Calculated properties

amorphous InGaZnO4, In atom (neighbours O at 2.11, 2.11, 2.14, 2.17 and 2.20 Å; nearest metal Ga at 3.07 Å; 4.45 Å from the defect) at an O vacancy (charge +1; the missing O was bonded to 1 In, 1 Ga and 1 Zn; nearest metals Zn at 1.9 Å, Ga at 2.0 Å, In at 2.6 Å, Ga at 2.6 Å and In at 2.9 Å) by HSE06 on r2SCAN geometries (remark: a learned potential made the glass; it may ionize in a larger cell; this form is never the stable one in HSE06) → net s spin on the atom (in its PAW sphere) 0.004 electrons, net p spin on the atom (in its PAW sphere) 0.002 electrons, net d spin on the atom (in its PAW sphere) 0.001 electrons